{"compound": "a-HfO2 with an OH site density of 6.7 sites/nm²", "system": "tetrakis(dimethylamido)hafnium adsorbed on a full inhibitor layer of phenylphosphonic acid (bound by PhPO3H2 + OH* → PC6H5O3* + H* + H2O; 3.3 per nm²), surface cell area 1.19 nm²", "method": "transition-state theory on ωB97M-V//r2SCAN+rVV10", "remark": "not checked against measurements; one patch of a glass that a learned potential made; with estimated vibrations", "Arrhenius activation energy of molecular desorption at 250 °C [eV]": 1.06, "log10(k_des/s⁻¹) for molecular desorption at 150 °C": 6.4, "log10(k_des/s⁻¹) for molecular desorption at 250 °C": 8.9, "log10(k_des/s⁻¹) for molecular desorption at 350 °C": 10.5}